Computed values

Compound, Symmetry, Theory, Resistivity at 300 K of a square wire 8 nm wide in r2SCAN [μΩ cm]
CaMgNiAl₃, "Cmcm, No. 63", r²SCAN, 16.4
VMo₂P₃, "P6̄2m, No. 189", r²SCAN, 23.8
HfTi2Os3, P4/mmm, r²SCAN, 26.7
LiPdH₂, "P4/mmm, No. 123", r²SCAN, 10.4